Calculated properties

[DFT-PBEsol] CaCrP2O7 (space group P-1), neutral Ca vacancy, 44-atom cell (remark: not the ground state): net spin magnetisation per cell = 14 μ_B, maximum local spin moment = 3.036 μ_B
[vdW-DF-C09] K6CuSi2O8 (space group P-1), point defect F_O (site 4 of 4), 1 of 16 replaced: net spin magnetisation per cell = 1 μ_B, maximum local spin moment = 0.486 μ_B
[HISS] W5Cr3N8 (space group P3m1), Ti substituting for Cr (site 1 of 3), 16.7% Ti: net spin magnetisation per cell = 10.38 μ_B, maximum local spin moment = 2.161 μ_B
[DFT-PBEsol] HfGeO4 (space group I4_1/a), point defect Mn_Hf, 1 of 4 replaced: net spin magnetisation per cell = 3 μ_B, maximum local spin moment = 2.633 μ_B
[DFT-PBEsol] K2Te5 (space group C2/m), point defect Sb_Te (4-fold site), 1 of 20 replaced (remark: doubtful): net spin magnetisation per cell = 0.467 μ_B, maximum local spin moment = 0.040 μ_B
[DFT-r2SCAN] Ba2BiNbO6 (space group R3), neutral Ba vacancy (site 2 of 2), 30-atom cell (remark: doubtful): net spin magnetisation per cell = 0.418 μ_B, maximum local spin moment = 0.069 μ_B
[rVV10] CuAuF5 (space group C2/c), point defect V_Cu^{×}, 28-atom host supercell: net spin magnetisation per cell = 1 μ_B, maximum local spin moment = 0.675 μ_B
[r2SCAN+rVV10] In2Al4P5As (space group P3m1), point defect Sn_In (site 1 of 2), 12.5% Sn substitution (remark: doubtful: the moment doesn't fit the electron count, so bands are partly filled on this k-mesh): net spin magnetisation per cell = 0.556 μ_B, maximum local spin moment = 0.074 μ_B